DFT results

formula & space group & method & bulk modulus K [GPa] \\
\hline
Nb$_6$Mn$_7$ & R$\bar{3}$m & PBEsol & 244 \\